At the HSE06 level, MgMnSTe in No. 123 (remark: not the ground state) shows a density of electronic states g(E) within roughly 0.2 eV on either side of the Fermi level of 0.040 states/eV per atom, a spin polarization ratio near the Fermi energy of 37.46 % and a highest spin moment of any atom of 4.485 Bohr magnetons.

At the vdW-DF-cx level, CrRh2Sn in No. 225 shows a density of electronic states g(E) within roughly 0.2 eV on either side of the Fermi level of 0.709 states/eV per atom, a Fermi-surface average of v_F of 2.371 10⁵ m/s, a spin polarization ratio near the Fermi energy of 63.16 % and a highest spin moment of any atom of 3.001 Bohr magnetons.

According to PBEsol, CuGa2SiO6 in No. 187 has a density of electronic states g(E) within roughly 0.2 eV on either side of the Fermi level of 0.219 states/eV per atom.

According to OFR2, Au2Ag4Sn3 in No. 2 has a density of electronic states g(E) within roughly 0.2 eV on either side of the Fermi level of 0.329 states/eV per atom.